First-principles data

## antipolar Pbca Hf<sub>0.5</sub>Zr<sub>0.5</sub>O<sub>2</sub> (001) slab in vacuum (6 cation layers), indices in the a, b, c = 10.0, 5.2, 5.1 Å setting, Hf/Zr alternating plane by plane, after adsorption of 5 H<sub>2</sub>O per side per 53 Å² cell
r2SCAN+rVV10 results
remark: not checked against measurements
surface excess stress parallel to the cell edge of length 5.24 Å (positive values indicate tension): -1.92 N/m
surface stress f<sub>⊥</sub> (perpendicular to the 5.24 Å cell edge, positive for tension): -0.81 N/m
absolute value of the shear surface stress τ<sub>xy</sub> with x parallel to the 5.24 Å lattice vector: 0.00 N/m

## AlMe2(OiPr) adsorbed on Si0.5Ge0.5(100)-(2×1), with one Cl on each dimer atom, coverage 0.82 × 10¹⁴ cm⁻², molecular state
r2SCAN+rVV10 results
remark: not checked against measurements; one random arrangement of the alloy; counts from the monomer, though the vapour can be largely dimers; at best metastable, as a reacted form is lower in r2SCAN+rVV10
adsorption energy, defined as E(adsorbate/surface) − E(surface) − E(free adsorbate): -0.52 eV

## Al(CH<sub>3</sub>CH(CH<sub>2</sub>)CH<sub>3</sub>)I* → AlI* + CH<sub>3</sub>CH(CH<sub>2</sub>)CH<sub>3</sub>* on the Al-terminated γ-TiAl(110) surface
r2SCAN+rVV10//rev-vdW-DF2 results
remark: this method puts whole depositions too far uphill; the slab's lower magnetic state isn't used
energy of reaction with all species adsorbed separately: 0.39 eV

## clean TiN(100), benzenethiol adsorbed, in-plane cell area 1.16 nm²
r2SCAN+rVV10 results
d(S_ads–Ti_surf), shortest: 2.71 Å
Bader charge of the adsorbate: -0.10 e

## 6-atom Ni cluster adsorbed on Si(111) whose top Si atoms each carry one CH<sub>3</sub>, unreacted on the surface
r2SCAN+rVV10 results
remark: this method missed its lab check; may include a change of the surface itself; an atom lies within the surface; a larger cell may hold a lower, longer shape; rests on an intact structure that is metastable against reacting with the surface; the flat form isn't level
energy of the heaped or upright form less the flat-lying form: 0.30 eV

## cubic Cu in Fm-3m, W on Cu's site at the coherent twin boundary on (111)
r²SCAN results
Bader charge on W at the site closest to the fault plane: 0.59 e
nearest-neighbor distance of W on the site nearest the fault plane: 2.563 Å
QTAIM charge of W at a site remote from the fault: 0.58 e
d<sub>NN</sub>(W) far from the fault: 2.564 Å
defect relaxation volume away from the fault, in the bulk-like region: 5.8 Å^3

## amorphous InGaZnO4, O atom (neighbours Zn at 1.94 Å (which has 4 O), Zn at 1.95 Å (4 O), Zn at 2.06 Å (5 O), In at 2.51 Å (6 O); 3.32 Å from the defect) at an O vacancy (charge 0; the missing O was bonded to 2 In and 2 Zn; nearest metals In at 1.7 Å, Zn at 1.8 Å, In at 2.4 Å, Ga at 3.0 Å and Zn at 3.5 Å)
LAK with a full core hole on r2SCAN geometries results
remark: such values missed their lab check; a learned potential made the glass; includes a lasting rearrangement of the glass
O K-edge XAS onset shift vs. the same atom in the defect-free structure: -0.63 eV
defect-induced shift of the same atom's O K-edge absorption centroid: -0.46 eV

## AlN in P63mc, ordered alloy with Y on 1 of 2 Al sites, wurtzite structure, neutral AlYN2 cell of symmetry P3m1, Y fills whole (0001) planes, in tension along [0001], other stresses relaxed
r²SCAN results
transverse strain perpendicular to the loading direction and to [2-1-10] at 15% tensile strain: -3.6 %
transverse strain perpendicular to the loading direction and to [2-1-10] at 17.5% tensile strain: -3.8 %
transverse strain perpendicular to the loading direction and to [2-1-10] at 20% tensile strain: -3.8 %
transverse strain perpendicular to the loading direction and to [2-1-10] at 22.5% tensile strain: -3.6 %

## Co monomer on a monolayer of Ag strained pseudomorphically to Ru(0001)
r2SCAN+rVV10 results
remark: the added element's arrangement is assumed
distance to the closest Ag atom at the transition state for the easiest surface hop: 2.52 Å
perpendicular height at the transition state for the most favourable hop, referenced to the clean surface's highest atom: 2.00 Å
Bader charge at the saddle point of the lowest-barrier hop: 0.24 e
adatom local spin magnetic moment, magnitude, by Hirshfeld analysis at the saddle of the minimum-barrier hop: 2.18 Bohr magnetons

## vapor-phase reaction between Cu(dmap)2 and a free H atom that yields Cu(CH<sub>3</sub>N(CH<sub>2</sub>)CH<sub>2</sub>CH(CH<sub>3</sub>)O)(dmap) and H<sub>2</sub>, dmap: 1-dimethylamino-2-propoxide
r2SCAN-D4//ωB97X-D3(BJ) results
remark: the same calculation in ωB97M-V missed its lab check on transition metals' reaction enthalpies
enthalpy change from reactants to products at 298 K: -155.7 kJ/mol

## shorted FeCAP made of (111)-oriented Pca21 Hf<sub>0.5</sub>Zr<sub>0.5</sub>O<sub>2</sub> and Ru(0001) electrodes, 4 cation planes thick, ordered alloy, hcp Ru strained to fit the film, abrupt single-domain model, polarization counted from cubic fluorite, at the interface that the polarization points toward
r2SCAN+rVV10 results
remark: not checked against measurements
number of contacts per unit area between film O and electrode Ru atoms: 6.6 per nm²
shortest contact distance between film O and electrode Ru atoms: 2.04 Å
average O(film)–Ru(electrode) bond length: 2.09 Å
number of contacts per unit area between film Zr and electrode Ru atoms: 17.7 per nm²
shortest contact distance between film Zr and electrode Ru atoms: 2.95 Å
average Zr(film)–Ru(electrode) bond length: 3.40 Å

## two-atom system of uncharged B and Cu in free space, lowest state found, E(AB) − E(A) − E(B)
scalar-relativistic Hartree-Fock results
remark: not checked against measurements
E<sub>int</sub> at R = 0.1 Å: 10240.6 eV
E<sub>int</sub> at R = 0.125 Å: 7124.5 eV
E<sub>int</sub> at R = 0.15 Å: 5174.2 eV
E<sub>int</sub> at R = 0.2 Å: 2942.5 eV
E<sub>int</sub> at R = 0.25 Å: 1803.6 eV
E<sub>int</sub> at R = 0.3 Å: 1179.5 eV

## monoclinic HfO2 in P21/c, C on O's site next to F on O's site, charge +2, spin 1/2, on the O site with 3 Hf at a mean 2.08 Å and the O site with 3 Hf at a mean 2.08 Å, about C1 symmetry, nucleus: O with 3 Hf at 2.05 to 2.13 Å, 2.77 Å from the atom with the most spin
HSE results
smallest-magnitude principal value of the ¹⁷O hyperfine tensor: -2.61 MHz
¹⁷O A-tensor eigenvalue of intermediate magnitude: -3.00 MHz
¹⁷O HFC principal value A<sub>ii</sub> (greatest in magnitude): -13.2 MHz
core spin-polarisation contribution to A<sub>iso</sub>(¹⁷O): 2.68 MHz

## C out-diffusion at the Rh(111) surface, 1.8 carbon atoms per square nanometer, reaching the best surface site from the best buried site no deeper than 2.15 Å
rev-vdW-DF2 results
E<sub>a</sub> (overall, without ZPE): 0.86 eV
barrier zero-point correction ΔZPE: -0.01 eV
kinetic prefactor (300 °C): 6.9e+12 s⁻¹

## amorphous SiO<sub>2</sub> with 4.1×10¹⁴ OH/cm², reaction O-H* + AlCl3 → O-AlCl2* + HCl at a full inhibitor layer of (dimethylamino)trimethylsilane (bound by SiMe3(NMe2) + H* → SiC3H9* + C2H7N; 2.8 per nm²), in-plane cell area 1.45 nm²
rev-vdW-DF2//r2SCAN+rVV10 results
remark: not checked against measurements; one patch of a glass that a learned potential made; the slab has a lower form
transition-state level, with the zero of energy at the separated reactants: 0.62 eV
surface reaction barrier starting from the adsorbed state: 1.33 eV
change in transition-state energy on inhibition, inhibited minus uninhibited, most favourable site on each surface: 1.60 eV
net reaction energy with reactants and products at infinite separation: -0.31 eV

## the aqueous half-reaction [Pd(OH)5(H2O)]⁻ + 2 H⁺ + 2 e⁻ ⇌ [Pd(OH)3(H2O)]⁻ + 2 H2O
r2SCAN-D4/SMD//B3LYP-D4 with no outer waters results
remark: the same calculation in ωB97M-V/SMD missed its lab check; the method's mean absolute error on like measurements is 0.26 V
E° vs SHE: 1.00 V

## elementary step SiCl<sub>2</sub>F* → SiClF* + Cl* on the Ru/Si-terminated (110) surface of RuSi in the CsCl structure type
harmonic transition-state theory on RPBE//rev-vdW-DF2 results
remark: the saddle is mainly another motion than the bond's breaking
decadic logarithm of the forward rate coefficient in s⁻¹ at 200 °C: 3.7
decadic logarithm of the forward rate coefficient in s⁻¹ at 300 °C: 5.4
decadic logarithm of the forward rate coefficient in s⁻¹ at 400 °C: 6.6
log10 of the reverse rate constant in s⁻¹ at 300 °C, per site at unit coverages: 8.8

## gas-phase reaction Fe(iPr-amd)2 + NH3 → Fe(NH2)(iPr-amd) + HiPr-amd, iPr-amd: N,N'-diisopropylacetamidinato
ωB97M(2)//PBE0-D3(BJ) results
remark: not checked against measurements; the saddle lies below the separated products; the reactants first form a complex; the barrier from the reactants' complex may be much higher
single-step enthalpy of the transition state relative to separated reactants at 298 K: -8.0 kJ/mol

## (CH<sub>3</sub>)<sub>3</sub>CN* + O* -> CH<sub>3</sub>C(CH<sub>2</sub>)(CH<sub>3</sub>)N* + OH* on Mo (321)
optB88-vdW//rev-vdW-DF2 results
remark: the same calculation in rev-vdW-DF2 missed its lab check
transition-state energy relative to the separately adsorbed reactants: 1.44 eV

## β-Si<sub>3</sub>N<sub>4</sub>(10-10) with 4.5 × 10¹⁴ NH<sub>2</sub>/cm² and 4.5 × 10¹⁴ NH/cm², etch step (*N)3Si(NH2) + H2O(g) → (*N)2Si(NH2)(OH) + *NH (H2O breaking the Si-N back bond), A<sub>cell</sub> = 1.32 nm²
r2SCAN+rVV10 results
vacuum-aligned HOMO level of the starting slab: -4.84 eV
LUMO level of the slab before the etch step (E<sub>vac</sub> = 0): -0.72 eV

## a-Al<sub>2</sub>O<sub>3</sub> with OH coverage of 7.2 nm⁻², surface O atom (bonded to 3 Al, and to Hf of the adsorbate; 1.7 Å below the adsorbate-free surface's top heavy atom) beside intact adsorbed HfBr4, θ = 0.90 nm⁻²
r2SCAN on r2SCAN+rVV10 geometries results
remark: one small patch, and a learned potential made the glass; the surface is metastable, as it has a lower form; a bond of the surface opens
Bader charge on O in the ground state: -1.60 e
net Bader charge of the core-ionized oxygen atom, core-hole charge included: -0.94 e

## nitrogen-on-oxygen substitutional defect in amorphous indium-gallium-zinc oxide (In:Ga:Zn molar ratio of 3:1:2), O site, originally CN = 4 with r(O–In) = 2.08, 2.16, 2.20, 2.28 Å
DD-PBE0 results
remark: a learned potential made the glass; not checked against measurements, and a related check on crystals missed; a single hole may be bound too weakly; one site in one model
effective Hubbard correlation energy U of the defect: 0.02 eV

## MoCl⁺ + NH<sub>2</sub> + 2e⁻ channel in electron ionization of gas-phase MoCl(NH<sub>2</sub>)
ωB97M-V//ωB97X-D3(BJ) results
remark: not checked against measurements
0 K thermochemical threshold energy: 11.35 eV

## gaseous Mn(allyl), name: (allyl)manganese
ωB97M-V//ωB97X-D3(BJ) results
remark: the quintet is spin-contaminated, so the true gap may differ much
quintet electronic energy relative to the septet: 0.16 eV